DFT results

Mn2NH (I-42d) by r2SCAN -> density 4.88 g/cm^3, crystal binding energy relative to isolated atoms 3.69 eV atom⁻¹, DOS(E_F) 0.018 per eV per atom
hafnium molybdenum silicide HfMoSi (P4/nmm) by r2SCAN -> density 10.03 g/cm^3, crystal binding energy relative to isolated atoms 6.17 eV atom⁻¹, DOS(E_F) 0.572 per eV per atom
anti-CdI2-type Ti2O by optB86b-vdW -> density 5.13 g/cm^3, energy above the convex hull of competing phases 26 meV atom⁻¹, DOS(E_F) 0.34 per eV per atom; vs experiment: density 5 g/cm³ (hexagonal, X-ray density)
GeWO4 (P2_13) by r2SCAN+U -> density 5.46 g/cm^3, energy above the convex hull of competing phases 134 meV atom⁻¹
MgTiIrO6 (P42nm) by r2SCAN+U -> density 6.22 g/cm^3, energy above the convex hull of competing phases 59 meV atom⁻¹
platinum vanadium oxide Pt2VO6 (C2/m) by r2SCAN+U -> density 8.99 g/cm^3, energy above the convex hull of competing phases 41 meV atom⁻¹
Be38Pt9HfLu2Li4 (Imm2) by r2SCAN -> density 8.14 g/cm^3, energy above the convex hull of competing phases 17 meV atom⁻¹, crystal binding energy relative to isolated atoms 4.50 eV atom⁻¹
ordered Hf0.5Ti0.5Nb (F-43m) by PBEsol -> density 9.45 g/cm^3, energy above the convex hull of competing phases 87 meV atom⁻¹, DOS(E_F) 1.89 per eV per atom
InIrS3 (I41/amd) by r2SCAN+rVV10 -> density 6.47 g/cm^3, energy above the convex hull of competing phases 34 meV atom⁻¹, crystal binding energy relative to isolated atoms 4.48 eV atom⁻¹
AlBiSrBaO6 (F-43m) by r2SCAN -> density 7.12 g/cm^3, energy above the convex hull of competing phases 54 meV atom⁻¹, crystal binding energy relative to isolated atoms 5.13 eV atom⁻¹
MnCrNbO6 (P42nm) by r2SCAN+U -> density 5.29 g/cm^3, energy above the convex hull of competing phases 10 meV atom⁻¹
Y2VO4(AsO4) (I-4m2) by r2SCAN -> density 4.52 g/cm^3, energy above the convex hull of competing phases 0 meV atom⁻¹, crystal binding energy relative to isolated atoms 6.14 eV atom⁻¹
ZnGe2Cl6 (P-31m) by r2SCAN -> density 3.05 g/cm^3, energy above the convex hull of competing phases 94 meV atom⁻¹, crystal binding energy relative to isolated atoms 2.87 eV atom⁻¹
AlRb2OHF5 (P2) by r2SCAN+rVV10 -> density 3.54 g/cm^3, energy above the convex hull of competing phases 60 meV atom⁻¹, crystal binding energy relative to isolated atoms 4.45 eV atom⁻¹
palladium arsenide PdAs2 (Pnnm) by r2SCAN -> density 7.53 g/cm^3, energy above the convex hull of competing phases 22 meV atom⁻¹, crystal binding energy relative to isolated atoms 3.60 eV atom⁻¹, DOS(E_F) 0.26 per eV per atom; vs experiment: PdAs2 (pyrite, Pa-3): density 7.94 g/cm³ (298 K)
rhombohedral KIO3 (R3m) by r2SCAN -> density 3.98 g/cm^3, crystal binding energy relative to isolated atoms 3.11 eV atom⁻¹; vs experiment: KIO3 (monoclinic): density 3.93 g/cm³ (305 K)
CuSnF6 (P-1) by r2SCAN+U -> density 4.71 g/cm^3, energy above the convex hull of competing phases -56 meV atom⁻¹
Hf-Fe-Ga compound Hf6Fe15Ga8 (Fm-3m) by r2SCAN -> density 9.99 g/cm^3, crystal binding energy relative to isolated atoms 4.74 eV atom⁻¹, DOS(E_F) 0.576 per eV per atom
zinc cobalt sulfide ZnCoS2 (R3m) by r2SCAN+rVV10 -> density 4.20 g/cm^3, energy above the convex hull of competing phases 22 meV atom⁻¹, crystal binding energy relative to isolated atoms 3.92 eV atom⁻¹
Mg-Ni compound MgNi (Pm-3m) by r2SCAN -> density 5.02 g/cm^3, energy above the convex hull of competing phases 56 meV atom⁻¹, crystal binding energy relative to isolated atoms 3.27 eV atom⁻¹, DOS(E_F) 0.31 per eV per atom
Bi2Ti2O7 (Cc) by r2SCAN -> density 7.28 g/cm^3, energy above the convex hull of competing phases 18 meV atom⁻¹, crystal binding energy relative to isolated atoms 5.49 eV atom⁻¹
fergusonite NbSmO4 by r2SCAN -> density 6.57 g/cm^3, energy above the convex hull of competing phases -125 meV atom⁻¹
lithium copper bismuth telluride LiCu3Bi8Te2 (R3m) by r2SCAN+rVV10 -> density 8.75 g/cm^3, energy above the convex hull of competing phases 94 meV atom⁻¹, crystal binding energy relative to isolated atoms 2.90 eV atom⁻¹, DOS(E_F) 0.098 per eV per atom
Ta4MoSe10 (P-3m1) by r2SCAN+rVV10 -> density 8.13 g/cm^3, energy above the convex hull of competing phases 58 meV atom⁻¹, crystal binding energy relative to isolated atoms 5.23 eV atom⁻¹, DOS(E_F) 0.46 per eV per atom
SnPO4F (Pnma) by r2SCAN+rVV10 -> density 4.41 g/cm^3, energy above the convex hull of competing phases -6 meV atom⁻¹, crystal binding energy relative to isolated atoms 5.10 eV atom⁻¹
Dy-Ni-Cd compound DyNi4Cd (F-43m) by r2SCAN -> density 10.07 g/cm^3, energy above the convex hull of competing phases -44 meV atom⁻¹, DOS(E_F) 0.50 per eV per atom
CaCuO2 (C2/m) by r2SCAN+U -> density 4.64 g/cm^3, energy above the convex hull of competing phases 47 meV atom⁻¹
platinum bismuth antimonide Pt3Bi2Sb (Cmcm) by r2SCAN+rVV10 -> density 14.11 g/cm^3, energy above the convex hull of competing phases -1 meV atom⁻¹, crystal binding energy relative to isolated atoms 4.66 eV atom⁻¹, DOS(E_F) 0.44 per eV per atom
ordered Rb0.75Li0.25Cl (R-3c) by r2SCAN+rVV10 -> density 2.71 g/cm^3, energy above the convex hull of competing phases 24 meV atom⁻¹, crystal binding energy relative to isolated atoms 3.39 eV atom⁻¹
BeMg4Si10O25 (P2/c) by r2SCAN -> density 2.71 g/cm^3, energy above the convex hull of competing phases 55 meV atom⁻¹, crystal binding energy relative to isolated atoms 6.20 eV atom⁻¹
HfBe2 (P63/mmc) by r2SCAN -> density 8.33 g/cm^3, crystal binding energy relative to isolated atoms 4.86 eV atom⁻¹, DOS(E_F) 0.216 per eV per atom; vs experiment: HfBe2 (P6/mmm): density 8.322 g/cm³ (X-ray density)
Dy-Cu-Ag compound DyCu4Ag (F-43m) by PBEsol -> density 10.08 g/cm^3, DOS(E_F) 0.53 per eV per atom